DFT results

| formula | system | method | remark | result |
|---|---|---|---|---|
| β-Si3N4(0001) with 6.0 NH2 and 6.0 NH per nm² | reaction N-H* + SiMe(OMe)3 → N-SiMe(OMe)2* + MeOH (first ligand exchange), 1.50 nm² cell | r2SCAN+rVV10 | - | highest occupied level of the slab relative to the vacuum level after the reaction and removal of any gaseous product -4.23 eV; position of the reacted slab's lowest empty electronic state relative to E_vac after release of any product gas -0.53 eV; reaction-induced change in the cell's outward surface dipole, with any gaseous byproduct removed, relative to the surface before the step 0.01 e Å |
| α-cristobalite SiO2(101) with a surface fluorine density of 4.9 nm⁻² | etch step (*O)SiF3 + ClF3(g) → *OClF2 + SiF4(g) (ClF3 breaking the last Si-O back bond; once the site has reacted with 2 HF), 1.63 nm² cell | r2SCAN+rVV10 | other bonds change too | highest occupied energy level of the slab relative to vacuum after the reaction step and removal of any gaseous product -9.02 eV; position of the slab's lowest empty electronic level after the step and loss of any gaseous product (vacuum level set to zero) -5.21 eV; dipole moment change Δμ_z per cell (z pointing out of the surface, after minus before the step, any volatile product removed) -0.04 e Å |
| 4H-SiC(0001) with one OH group on each top-layer Si | reaction O-H* + TiCl4 → O-TiCl3* + HCl (first ligand exchange), 0.98 nm² cell | r2SCAN+rVV10 | on the hexagonally stacked one of this polytype's two terraces | vacuum-referenced highest occupied level of the unreacted slab -5.80 eV; vacuum-referenced LUMO level of the slab prior to the reaction -3.02 eV; change in the slab's outward dipole per supercell on going from the initial surface to the saddle point -0.88 e Å |